DFT results

crystal & system & functional & remark & absolute IR intensity A per cell (E-field perpendicular to the surface) [km/mol] \\
\hline
hydroxylated α-cristobalite SiO$_{2}$(101) (single silanols, 4.9 OH/nm²) & band of the O-H stretch of hydrogen-bonded OH bonded to Si (the lower in wavenumber of 2 such; one mode per cell) at the reacting site after the step Ru(chd)(CO)3 → Ru(chd)(CO)2* + CO (chd = 1,3-cyclohexadiene), simulation cell of 1.6 nm² & rev-vdW-DF2 & not checked against measurements; the product may have lower forms & 160 \\